Computed values

Nb substituting for V in TaV4Mo [F-43m] (1 in 16) was studied in DFT (PBE) (remark: doubtful: it includes the strain energy of another functional's geometry), where its ΔE_sub equals 0.7 eV.
The As_S defect in Cu2ZnSnS4 (copper zinc tin sulphide) [I-42m] (1 of 16 replaced) was studied in PET-OMat-S (machine-learned potential), where its ΔE_sub equals 1.2 eV.
Within DFT (PBEsol), the Ge_In defect in corundum-type diindium trioxide [R-3c] (1 of 16 replaced) is found to have a ΔE_sub of 0.5 eV.
Within DFT (r2SCAN), the Cl_S defect in LaCuOS (lanthanum copper oxysulfide) [P4/nmm] (1 of 8 replaced) is found to have a ΔE_sub of 0.9 eV.
Within DFT (PBEsol), the Cd_Al defect (site 1 of 2) in InGa3Al2N6 [P3m1] (1 of 6 replaced) is found to have a ΔE_sub of 4.9 eV.
A vanadium substitutional on titanium in rhombohedral barium metatitanate [R3m] (1 of 7 replaced) was studied in DFT (PBEsol), where its ΔE_sub equals 2.5 eV.
Within DFT (PBE), the As_Ge defect (site 1 of 4) in SnGe4Si7 [P1] (1 of 8 replaced) (remark: doubtful) is found to have a ΔE_sub of 0.1 eV.
Within DFT (PBE), the P_O defect (site 1 of 3) in KLaTa2O6 [Cmmm] (1 of 18 replaced) (remark: doubtful: it includes the strain energy of another functional's geometry) is found to have a ΔE_sub of 5.4 eV.
The Al_Zn defect in MgZnSe2 [R-3m] (1 of 7 replaced) was studied in DFT (PBE), where its ΔE_sub equals -0.6 eV.
The Sb_S defect in NbWS2Se2 [P-6m2] (1 of 8 replaced) was studied in rev-vdW-DF2 (remark: doubtful: it includes the strain energy of another functional's geometry), where its ΔE_sub equals 2.7 eV.
The Ga_Au defect in Zr2Au [I4/mmm] (1 of 9 replaced) was studied in SevenNet-l3i5 (machine-learned potential), where its ΔE_sub equals 0.1 eV.
The B_C defect (next to 1 Nb and 3 Si) in NbSi2C3 [P3m1] (1 of 12 replaced) was studied in PET-OMat-S (machine-learned potential), where its ΔE_sub equals 1.2 eV.
The Ag_Pt defect in L12 PtNi3 (1 of 8 replaced) was studied in PW91 (remark: doubtful: it includes the strain energy of another functional's geometry), where its ΔE_sub equals 1.2 eV.
I substituting for S (site 1 of 4) in Mo3S4SeTe [Cm] (1 in 20) was studied in r²SCAN+rVV10, where its ΔE_sub equals 2.3 eV.
Within DFT (LDA), Fe substituting for Cu in AlCu [R-3m] (1 in 16) is found to have a ΔE_sub of 0.0 eV.
The O_F defect (site 2 of 3) in Li6F5Cl [P2/m] (1 of 10 replaced) was studied in revPBE (remark: doubtful: it includes the strain energy of another functional's geometry), where its ΔE_sub equals 4.1 eV.
The Al_Ge defect (site 2 of 3) in Ge3Si7 [R3m] (1 of 9 replaced) was studied in PET-OMat-S (machine-learned potential), where its ΔE_sub equals 0.6 eV.
Within MACE-MPA-0 (machine-learned potential), Zr substituting for Ta in TiTaC2 [R-3m] (1 in 8) is found to have a ΔE_sub of -0.3 eV.
The Bi_Se defect (next to 3 In) in InGaSeTe [P3m1] (1 of 8 replaced) was studied in DFT (LDA) (remark: doubtful: it includes the strain energy of another functional's geometry), where its ΔE_sub equals 1.9 eV.
Within DFT (PBEsol), Ag substituting for Mg in MgHfB4 [Pmmm] (1 in 4) is found to have a ΔE_sub of 2.2 eV.
Within DFT (PBEsol), Hg substituting for Al in AlInGa2O6 [R3] (1 in 4) is found to have a ΔE_sub of 8.9 eV.
The Ag_Cd defect in LiPt6Cd [P4/mmm] (1 of 4 replaced) was studied in PET-OMat-S (machine-learned potential), where its ΔE_sub equals 0.8 eV.
Within DFT (r2SCAN), the Br_Se defect (site 4 of 5) in Zr2Sn2S3Se5 [P1] (1 of 10 replaced) (remark: doubtful: it includes the strain energy of another functional's geometry) is found to have a ΔE_sub of -0.2 eV.
The Cl_O defect in rock-salt magnesium monoxide (1 of 16 replaced) was studied in SevenNet-l3i5 (machine-learned potential), where its ΔE_sub equals 5.6 eV.
The Hg_Li defect (site 1 of 2) in Li2TaNbO6 [R3] (1 of 8 replaced) was studied in DFT (PBEsol) (remark: doubtful: it includes the strain energy of another functional's geometry), where its ΔE_sub equals 5.3 eV.
The In_Si defect in CdZnSiO4 [I212121] (1 of 4 replaced) was studied in PBE+D3 (remark: doubtful: it includes the strain energy of another functional's geometry), where its ΔE_sub equals 6.4 eV.
Within PBEsol+D3(BJ), the Ge_P defect in InGaPAs [R3m] (1 of 7 replaced) (remark: doubtful: it includes the strain energy of another functional's geometry) is found to have a ΔE_sub of 1.5 eV.
Within DFT (PBE), the Fe_Al defect (site 1 of 3) in ZnAl6 [R-3m] (1 of 24 replaced) is found to have a ΔE_sub of -0.1 eV.
Ta substituting for Hf (site 2 of 2) in Hf2ZrSe3Te3 [P3m1] (1 in 8) was studied in PET-OMAD-S (machine-learned potential) (remark: doubtful: it includes the strain energy of another functional's geometry), where its ΔE_sub equals 1.7 eV.
The Li_Zn defect (site 1 of 2) in Cd2Zn2S3Se [P3m1] (1 of 8 replaced) was studied in DFT (PBEsol), where its ΔE_sub equals 0.0 eV.
Within DFT (PBEsol), the Ag_Ru defect in marcasite-type ruthenium diantimonide (1 of 8 replaced) (remark: doubtful: it includes the strain energy of another functional's geometry) is found to have a ΔE_sub of 1.2 eV.
The Mo_Fe defect in LiFeP [P4/nmm] (1 of 8 replaced) was studied in DFT (PBE) (remark: doubtful: it includes the strain energy of another functional's geometry), where its ΔE_sub equals 1.1 eV.